First-principles data

Q: What does revPBE give for Ca₂CoAg (P4/mmm, No. 123)?
A: The net spin moment is 0.22 Bohr magnetons per atom.

Q: What does r2SCAN+rVV10 give for CuSn₂ZnO₄ (Imm2, No. 44) (at 3 GPa)?
A: The net spin moment is 0.12 Bohr magnetons per atom.

Task: estimate the r2SCAN result for Cu₂CdSnO₄ (P3̄m1, No. 164) (at 20 GPa).
Answer: net spin moment 0.06 Bohr magnetons per atom

Task: estimate the PBE result for Fe5B2Ge (I4/mcm).
Answer: net spin moment 1.15 Bohr magnetons per atom

Q: What does r2SCAN give for ScVGe₂O₇ (Cmme, No. 67)?
A: The net spin moment is 0.00 Bohr magnetons per atom.

Task: estimate the PBE+D3(BJ) result for 1T-VSe2 (P-3m1) (on the lattice of PtSe2).
Answer: net spin moment 0.44 Bohr magnetons per atom

Q: What does WC give for CoFe (R-3m)?
A: The net spin moment is 0.00 Bohr magnetons per atom.
In the lab, CoFe (ordered CsCl type, Pm-3m) shows a saturation moment per atom of 2.5 μB (298 K, atomically ordered, approximate value).

Task: estimate the PBEsol result for ilmenite-type MnGeO₃ (at 15 GPa).
Answer: net spin moment 0.00 Bohr magnetons per atom

Q: What does LDA give for TaVTe₈ (P422, No. 89) (+3.6% biaxial strain in the (110) plane)?
A: The net spin moment is 0.03 Bohr magnetons per atom.

Q: What does optB86b-vdW give for FeCo₃ (Pmm2, No. 25)?
A: The net spin moment is 1.80 Bohr magnetons per atom.

Q: What does PBE+U give for Ba₅Ti₄VO₁₅ (Cmmm, No. 65)?
A: The net spin moment is 0.04 Bohr magnetons per atom.

Q: What does LDA give for Pb₂TiVS₆ (Pmm2, No. 25) (+1.6% biaxial strain in the (001) plane)?
A: The net spin moment is 0.09 Bohr magnetons per atom.